Simulation summary

We ran r2SCAN meta-GGA on C impurity at the hcp Ru (101̄3)[12̄10] symmetric tilt GB (interstitial, 1.5 solute atoms per nm²) and found that its shortest C-Ru distance is 2.09 Å, its Bader charge of the C solute is -0.87 e and its expansion normal to the boundary, relative to the clean one is 0.05 Å.